[transition-state theory on rev-vdW-DF2//r2SCAN+rVV10 (no better than guessing on published processes)] ruthenium native-oxide model, a disordered RuO2 layer on Ru(0001) with an OH density of 3.8 per nm², against amorphous SiO2 with an OH density of 4.1 per nm², initial uptake of bis(cyclopentadienyl)cobalt with no inhibitor, under 10 Pa of precursor (remark: this method missed its lab check on sticking probabilities; first steps on ideal surfaces, not a film's selectivity; one patch of a glass that a learned potential made; the slab has a lower form; this approach missed its lab check on selectivity; uptake on oxidised Ru may be too high): log10 of the uptake rate on oxidised Ru over that on SiO2 (150 °C) = 11.5, log10 of the uptake rate on oxidised Ru over that on SiO2 (250 °C) = 9.1, log10 of the uptake rate on oxidised Ru over that on SiO2 (350 °C) = 6.8